First-principles data

r2SCAN predicts that the Si-O pair (Si_Y–O_i) in C-type Y2O3 (Y site (6 × O, 2.25–2.33 Å), q = -1) has a QTAIM charge of a single Y atom 3.8 Å away from the defect centre of 2.21 e, a QTAIM charge of a single Y atom 4.5 Å away from the defect centre of 2.20 e and a QTAIM charge of a single Y atom 4.6 Å away from the defect centre of 2.20 e.